With r²SCAN+rVV10, we obtain for the (110) facet of Bi4 Sc5 Se1 (I4/mmm) a workfunction of 4.0 eV.